crystal & symmetry & system & theory & remark & result \\
\hline
tetragonal CoNiSn4 & P4/nmm & - & WC & - & density of states within about 0.4 eV of the Fermi level 0.500 states/eV per atom \\
monoclinic Ti4IrNi3Si4 & Pm & - & optB86b-vdW & - & density of states within about 0.4 eV of the Fermi level 0.633 states/eV per atom \\
trigonal W2MoN3 & P3m1 & -2% biaxial strain in the (0001) plane & DFT-PBE & - & density of states within about 0.4 eV of the Fermi level 0.665 states/eV per atom; mean in-plane stress, positive in tension -9.038 GPa \\
HfNb3S8 & P2/m & - & DFT (LDA) & - & density of states within about 0.4 eV of the Fermi level 0.455 states/eV per atom \\
orthorhombic Mo3ReS8 & Imm2 & +1% biaxial strain in the (010) plane & DFT-PBEsol & - & density of states within about 0.4 eV of the Fermi level 0.251 states/eV per atom \\
tetragonal PtTi & P4/mmm & - & PW91 & - & density of states within about 0.4 eV of the Fermi level 1.161 states/eV per atom \\
orthorhombic CoFe2Pt4Ni5 & Pmm2 & - & DFT (LDA) & - & density of states within about 0.4 eV of the Fermi level 1.154 states/eV per atom; spin polarisation near the Fermi level -49.60 %; largest spin moment on one atom 2.849 μB \\
orthorhombic SrLaCuO4 & Cmmm & -1.6% biaxial strain in the (001) plane & LDA+U & - & density of states within about 0.4 eV of the Fermi level 0.262 states/eV per atom \\
W2MoReS8 & P-6m2 & +4.5% shear strain between [1-100] and [0001] & vdW-DF-C09 & - & density of states within about 0.4 eV of the Fermi level 0.253 states/eV per atom \\
orthorhombic MnFe2PtNi8 & Pmmm & - & DFT-PBE & - & density of states within about 0.4 eV of the Fermi level 0.824 states/eV per atom; spin polarisation near the Fermi level -30.75 %; largest spin moment on one atom 3.161 μB \\
monoclinic copper(I) tetrathiophosphate & Pc & - & rSCAN & - & density of states within about 0.4 eV of the Fermi level 0.459 states/eV per atom \\
orthorhombic TiTaNbAl9 & Fmm2 & - & DFT-PBE & - & density of states within about 0.4 eV of the Fermi level 0.275 states/eV per atom \\
monoclinic Li2Ag3F6 & C2/m & on the lattice of Li2Cu3F6 & DFT-PBEsol & doubtful: the average over energy may be far from the value at the Fermi level itself, and can even change the other way & density of states within about 0.4 eV of the Fermi level 0.459 states/eV per atom \\
SiMo4Ge7 & Pm & +1% biaxial strain in the (001) plane & DFT-PBEsol & - & density of states within about 0.4 eV of the Fermi level 0.141 states/eV per atom; energy relative to the unstrained cell 3.139 meV/atom; mean in-plane stress, positive in tension 3.521 GPa \\
hexagonal LiZnC12 & P6/mmm & - & GFN1-xTB (tight binding) & - & density of states within about 0.4 eV of the Fermi level 0.105 states/eV per atom; shear modulus (Hill average) 70.63 GPa; Young's modulus (Hill average) 176.5 GPa; elastic constant C11 706.3 GPa; elastic constant C12 192.9 GPa; elastic constant C13 3.72 GPa \\
orthorhombic ZnFeNiO4 & Imma & - & optB88-vdW & - & density of states within about 0.4 eV of the Fermi level 0.475 states/eV per atom; largest spin moment on one atom 1.339 μB \\